When BaTeSe2 (P4mm) is calculated with PBEsol+D3(BJ) (remark: doubtful: the k-mesh, or the interpolation on it, may be too coarse), the density of electronic states g(E) within roughly 0.4 eV on either side of the Fermi level is 0.124 states/eV per atom. We ran MS1 on Nb₂Zn₃Ga (R-3m, #166) and found that its density of electronic states g(E) within roughly 0.4 eV on either side of the Fermi level is 0.420 states/eV per atom. When ScRhCoSi₂ (I-4m2, #119) is calculated with DFT (PBEsol), the density of electronic states g(E) within roughly 0.4 eV on either side of the Fermi level is 0.500 states/eV per atom. When Mn substituting for Cu in Co9AgCu2 (C2/m) (1 in 8) is calculated with DFT (r2SCAN), the density of electronic states g(E) within roughly 0.4 eV on either side of the Fermi level is 0.770 states/eV per atom, the spin polarization near E_F is -65.74 %, the total spin moment per cell is 71.96 μB and the maximum site-projected spin moment is 3.466 μB.